Simulation summary

Crystal  System  Theory  Remark  Result
amorphous form of In$_{2}$O$_{3}$  O atom (of a hydroxyl; neighbours In at 2.23 Å (which has 7 O), In at 2.24 Å (6 O), In at 2.52 Å (5 O); H at 0.967 Å; 0.97 Å from the defect) at interstitial H (charge -1; as a hydroxyl; nearest metals In at 2.5 Å, In at 2.7 Å, In at 2.9 Å, In at 2.9 Å and In at 3.1 Å)  HSE06 ΔSCF on r2SCAN geometries  a learned potential made the glass; the structure isn't a minimum in HSE06; it may ionize in a larger cell; metals trap two of the electrons, and in HSE06 such forms are almost never as stable as charge +1; without the cell's charged background, about 0.2 eV higher per unit of positive charge  XPS chemical shift ΔE$_{b}$ of the O 1s level relative to its mean in the defect-free film 1.02 eV
m-phase HfO$_{2}$(001) on an amorphous SiO$_{2}$ layer  O atom (bonded to 1 O at 1.44 Å and 2 Hf at 2.05 to 2.65 Å; 3.1 Å from the defect's centre; 0.3 Å into the monoclinic HfO2 from the interface) at Y on Hf's site (charge +1; 1.0 Å into the monoclinic HfO2 from the interface) in a stack  r2SCAN ΔSCF on HSE06 geometries  atoms' shifts narrowly missed their lab check; one small model of the interface; a final state kept from drawing electrons into an empty level  O 1s core-level shift relative to the mean binding energy inside the defect-free monoclinic HfO$_{2}$ 2.72 eV
amorphous In-Ga-Zn-O (In:Ga:Zn = 2:3:1)  O atom (neighbours Ga at 1.86 Å (which has 5 O), Ga at 1.87 Å (4 O), Ga at 1.93 Å (5 O)), pristine, quenched model 4  LAK ΔSCF on r2SCAN geometries  not checked against measurements; a learned potential made the glass  XPS chemical shift ΔE$_{b}$ of the O 1s level relative to its mean in the defect-free film 0.91 eV
silanol-terminated SiO$_{2}$ (α-cristobalite, (101) face) with 4.9 single ≡Si–OH sites per nm²  O atom (in C9H21O3Ti; bonded to C and Ti; one of 3 alike) of the adsorbed product of the step O-SiMe3* + Ti(OiPr)4 → O-Ti(OiPr)3* + SiMe3(OiPr) (earlier: SiMe3(NMe2) binds at O-H and loses NMe2 as HNMe2), coverage 0.61 × 10¹⁴ cm⁻²  PBEsol ΔSCF on r2SCAN+rVV10 geometries  not checked against measurements; the product may have lower forms  ΔBE of O 1s with respect to O bonded to C and Ti in isolated gas-phase titanium tetraisopropoxide 0.75 eV
amorphous In-Ga-Zn-O (In:Ga:Zn = 10:1:1)  O atom (neighbours In at 2.05 Å (which has 5 O), In at 2.09 Å (5 O), In at 2.18 Å (5 O); 2.56 Å from the defect) at an O vacancy holding one H (charge +1; as H on metal; the missing O was bonded to 3 In and 1 Ga; nearest metals Ga at 1.8 Å, In at 2.2 Å, In at 2.5 Å, In at 2.8 Å and In at 3.6 Å)  r2SCAN ΔSCF  not checked against measurements; a learned potential made the glass; the structure isn't a minimum in HSE06; without the cell's charged background, about 0.2 eV higher per unit of positive charge  XPS chemical shift ΔE$_{b}$ of the O 1s level relative to its mean in the defect-free film 0.05 eV
monoclinic ZrO$_{2}$  pair made of Si substituting for Zr and Ca substituting for Zr, charge -2, atom: O with 1 Si at 1.62 Å, 1 Zr at 2.02 Å and 1 Ca at 2.32 Å, 1.6 Å from the defect  HSE06 ΔSCF on r2SCAN geometries  such values missed their lab check  O 1s XPS chemical shift vs. the equivalent site in the defect-free crystal 0.27 eV; O 1s XPS chemical shift vs. the mean of all oxygen sites in the defect-free crystal 0.02 eV
amorphous ternary oxide containing gallium and zinc in a mole ratio of 1 to 2  O atom (of a hydroxyl; neighbours Zn at 2.00 Å (which has 4 O), Zn at 2.06 Å (4 O), Ga at 2.12 Å (3 O); H at 0.996 Å; 1.0 Å from the defect) at interstitial H (charge -1; as a hydroxyl; nearest metals Zn at 2.5 Å, Ga at 2.5 Å, Zn at 2.6 Å, Ga at 2.7 Å and Zn at 2.8 Å)  LAK ΔSCF on r2SCAN geometries  a learned potential made the glass; it may ionize in a larger cell; metals trap two of the electrons, and in HSE06 such forms are almost never as stable as charge +1; without the cell's charged background, about 0.2 eV higher per unit of positive charge  XPS chemical shift ΔE$_{b}$ of the O 1s level relative to its mean in the defect-free film 1.03 eV
amorphous Ga-Zn oxide (Ga:Zn = 1:5)  O atom (of a hydroxyl; neighbours Zn at 1.98 Å (which has 4 O), Zn at 1.98 Å (4 O), Zn at 2.15 Å (5 O); H at 0.972 Å; 0.97 Å from the defect) at interstitial H (charge -1; as a hydroxyl; nearest metals Zn at 2.4 Å, Zn at 2.5 Å, Zn at 2.5 Å, Zn at 2.8 Å and Zn at 3.1 Å)  HSE06 ΔSCF on r2SCAN geometries  a learned potential made the glass; it may ionize in a larger cell; metals trap two of the electrons, and in HSE06 such forms are almost never as stable as charge +1; without the cell's charged background, about 0.2 eV higher per unit of positive charge  XPS chemical shift ΔE$_{b}$ of the O 1s level relative to its mean in the defect-free film 1.10 eV
hydrogen-terminated silicon (111) with one hydrogen atom on each outermost silicon atom  O atom (in ClOS; bonded to S, and to Si of the surface) of reacted SOCl2 (split into ClOS (on Si) and Cl (on Si)), coverage 0.87 × 10¹⁴ cm⁻²  PBEsol ΔSCF on r2SCAN+rVV10 geometries  not checked against measurements; other products may be lower  O 1s core-level shift (CLS) from the line of O bound to S in gas-phase SOCl$_{2}$ -2.42 eV
SiO$_{2}$/Si(001) interface  O atom (bonded to 2 Si at 1.60 to 1.62 Å with an angle of 163°; 2.7 Å from the defect's centre; 3.8 Å into the amorphous SiO2 from the interface) at a Si dangling bond (backed by three O) with added CH3 (charge 0; 2.8 Å into the amorphous SiO2 from the interface) in a stack  r2SCAN ΔSCF on HSE06 geometries  atoms' shifts narrowly missed their lab check; one small model of the interface  O 1s chemical shift from the average binding energy in the bulk-like region of the amorphous SiO$_{2}$ in the absence of the defect -0.35 eV
amorphous ternary oxide containing indium and zinc in a mole ratio of 1 to 3  O atom (of those within 4 Å) whose 1s level changes most at an O vacancy holding two H (charge 0)  HSE06 ΔSCF on r2SCAN geometries  not checked against measurements; a learned potential made the glass; some sites include a lasting rearrangement of the glass  average O 1s binding energy shift of 7 sites with respect to the O average in the defect-free film -0.36 eV; lowest O 1s core-level shift among 7 sites, relative to the mean O 1s binding energy of the defect-free film -1.02 eV; O 1s binding energy minus its mean over O atoms in the defect-free film, highest of 7 sites 0.07 eV; 1σ width of the O 1s core-level shift (CLS) distribution for 7 sites 0.37 eV
amorphous In-Ga-Zn-O (In:Ga:Zn = 3:2:1)  O atom (neighbours In at 2.06 Å (which has 5 O), In at 2.07 Å (6 O), In at 2.14 Å (6 O)), pristine, quenched model 5  HSE06 ΔSCF on r2SCAN geometries  not checked against measurements; a learned potential made the glass  XPS chemical shift ΔE$_{b}$ of the O 1s level relative to its mean in the defect-free film -0.69 eV